Simulation summary

With r²SCAN+rVV10, we obtain for amorphous SiMgBON (25.7 at.% Si, 8.6 at.% Mg, 3 at.% B, 59.7 at.% O and 3.1 at.% N) (remark: a learned potential made the glass; this method failed its lab check; its conductivities tend to be low) a kAF (T = 600 K) of 1.11 W/m·K. With r²SCAN+rVV10, we obtain for amorphous zinc gallium tin tungsten oxide (Ga/(Zn+Ga+Sn+W) = 0.23, Sn/(Zn+Ga+Sn+W) = 0.15, W/(Zn+Ga+Sn+W) = 0.12) (remark: a learned potential made the glass; this method failed its lab check; its conductivities tend to be low) a kAF (T = 600 K) of 0.818 W/m·K.